* MgCd2Zn2Te5 (Cm): PBE0 calculated widest gap near the Fermi level 2.437 eV, calculated gap between filled and empty levels 2.437 eV
* ScAl2N3 (P6_3mc): PBEsol calculated widest gap near the Fermi level 3.185 eV, calculated gap between filled and empty levels 3.185 eV
* 4H-silicon carbide, N substituting for C (site 1 of 2), 1-in-16 doping, with -1.6% equibiaxial strain parallel to (0001): PBEsol calculated widest gap near the Fermi level 1.644 eV, calculated gap between filled and empty levels 0.000 eV [expt.: undoped SiC (4H, P63mc): band gap 3.2 eV (298 K)]
* Na6PbO5 (I4mm): PBE0 (remark: doubtful) calculated widest gap near the Fermi level 3.172 eV